First-principles data

## InGaZnO4 (amorphous), In atom (bonded to 5 O; 3.80 Å from the defect) at an O vacancy holding two H (charge +2; as one H on metal and a hydroxyl; the missing O was bonded to 1 In, 1 Ga and 1 Zn; nearest metals Ga at 1.8 Å, In at 2.4 Å, Zn at 2.5 Å, Zn at 3.0 Å and Ga at 3.6 Å)
LAK on r2SCAN geometries results
remark: such values missed their lab check, which had only other elements; a learned potential made the glass
C_Q(¹¹⁵In): 166 MHz